Calculated properties

wolframite-type NbGaO4
functional: r2SCAN meta-GGA
fixed-lattice dE_VBM/dT at 300 K: 0.45 meV/K
zero-point renormalization of the valence band maximum at fixed lattice parameters: 308 meV
valence band edge shift at 300 K (fixed lattice): 377 meV

rhombohedral ZrSrN2 (#166)
functional: r2SCAN meta-GGA
CBM shift per unit temperature at 300 K excluding lattice expansion: 0.39 meV/K
zero-point renormalization of the conduction band minimum at fixed lattice parameters: -15 meV
CB edge energy shift ΔEc at 300 K excluding lattice expansion: 79 meV

OI-HfO2
functional: r2SCAN meta-GGA
CBM shift per unit temperature at 300 K excluding lattice expansion: -0.18 meV/K
zero-point renormalization of the conduction band minimum at fixed lattice parameters: -210 meV
CB edge energy shift ΔEc at 300 K excluding lattice expansion: -233 meV

cubic RhSbSe (#198)
functional: r2SCAN meta-GGA
fixed-lattice dE_VBM/dT at 300 K: 0.19 meV/K
zero-point renormalization of the valence band maximum at fixed lattice parameters: 28 meV
valence band edge shift at 300 K (fixed lattice): 67 meV

monoclinic ScSr2SbO6
functional: r2SCAN meta-GGA
CBM shift per unit temperature at 300 K excluding lattice expansion: -0.35 meV/K
zero-point renormalization of the conduction band minimum at fixed lattice parameters: -265 meV
CB edge energy shift ΔEc at 300 K excluding lattice expansion: -319 meV

tetragonal GaCd2CuSe4 (#121)
functional: r2SCAN meta-GGA
CBM shift per unit temperature at 300 K excluding lattice expansion: -0.08 meV/K
zero-point renormalization of the conduction band minimum at fixed lattice parameters: -14 meV
CB edge energy shift ΔEc at 300 K excluding lattice expansion: -33 meV

tetragonal CdAs2 (#98)
functional: r2SCAN meta-GGA
fixed-lattice dE_VBM/dT at 300 K: 0.26 meV/K
zero-point renormalization of the valence band maximum at fixed lattice parameters: 19 meV
valence band edge shift at 300 K (fixed lattice): 85 meV

trigonal CdMgTe2 (#156)
functional: r2SCAN meta-GGA
CBM shift per unit temperature at 300 K excluding lattice expansion: -0.23 meV/K
zero-point renormalization of the conduction band minimum at fixed lattice parameters: -22 meV
CB edge energy shift ΔEc at 300 K excluding lattice expansion: -81 meV

wurtz-stannite HgCu2SiSe4
functional: r2SCAN meta-GGA
CBM shift per unit temperature at 300 K excluding lattice expansion: 0.00 meV/K
zero-point renormalization of the conduction band minimum at fixed lattice parameters: -13 meV
CB edge energy shift ΔEc at 300 K excluding lattice expansion: -10 meV

trigonal Mg2CaAs2 (#164)
functional: r2SCAN meta-GGA
CBM shift per unit temperature at 300 K excluding lattice expansion: -0.15 meV/K
zero-point renormalization of the conduction band minimum at fixed lattice parameters: -40 meV
CB edge energy shift ΔEc at 300 K excluding lattice expansion: -68 meV

orthorhombic Cu8GeS6 (#31)
functional: r2SCAN meta-GGA
fixed-lattice dE_VBM/dT at 300 K: 0.03 meV/K
zero-point renormalization of the valence band maximum at fixed lattice parameters: 21 meV
valence band edge shift at 300 K (fixed lattice): 25 meV

zinc-blende BeS (F-43m)
functional: r2SCAN meta-GGA
fixed-lattice dE_VBM/dT at 300 K: 0.19 meV/K
zero-point renormalization of the valence band maximum at fixed lattice parameters: 111 meV
valence band edge shift at 300 K (fixed lattice): 140 meV

chalcopyrite GaInP2
functional: r2SCAN meta-GGA
fixed-lattice dE_VBM/dT at 300 K: 0.12 meV/K
zero-point renormalization of the valence band maximum at fixed lattice parameters: 28 meV
valence band edge shift at 300 K (fixed lattice): 53 meV

Ho(OH)2Cl (P21/m)
functional: r2SCAN meta-GGA
CBM shift per unit temperature at 300 K excluding lattice expansion: -0.24 meV/K
zero-point renormalization of the conduction band minimum at fixed lattice parameters: -165 meV
CB edge energy shift ΔEc at 300 K excluding lattice expansion: -204 meV

MgZnSe2 (P-4m2)
functional: r2SCAN meta-GGA
CBM shift per unit temperature at 300 K excluding lattice expansion: -0.26 meV/K
zero-point renormalization of the conduction band minimum at fixed lattice parameters: -37 meV
CB edge energy shift ΔEc at 300 K excluding lattice expansion: -94 meV

monoclinic Cd2Ge2AsP3 (#5)
functional: r2SCAN meta-GGA
CBM shift per unit temperature at 300 K excluding lattice expansion: -0.14 meV/K
zero-point renormalization of the conduction band minimum at fixed lattice parameters: -22 meV
CB edge energy shift ΔEc at 300 K excluding lattice expansion: -52 meV